Calculated properties

* α-GeTe, +2% biaxial strain in the (11-20) plane: LDA (remark: without LO-TO splitting) top zone-centre optical mode 130 cm-1 [experiment: unstrained GeTe (rhombohedral, R3m): highest zone-centre phonon 122 cm⁻¹ (A1 mode, Raman)]
* B19 CdAu [Pmma, no. 51]: GGA-PBEsol mean density of states in a window of roughly ±0.4 eV centred on E_F 0.281 states/eV per atom, modulus of rigidity (Hill average) 22.36 GPa, Hill Young's modulus E_H 63.07 GPa, highest Gamma-point phonon wavenumber of the calculated cell 153.4 cm-1, ν (Hill average) 0.410, polycrystalline P-wave velocity 3.234 km s⁻¹
* NbMo2 [P-3m1]: PET-OMAD-S (machine-learned potential) lowest q = 0 optical phonon frequency ν_opt (minus sign if imaginary) 189.6 cm-1
* zinc-blende ZnS, +3% biaxial strain in the (001) plane: GGA-PBEsol effective mass of electrons 0.16 m0 [experiment: unstrained ZnS (zincblende, F-43m): electron mass 0.3 m_e (298 K)]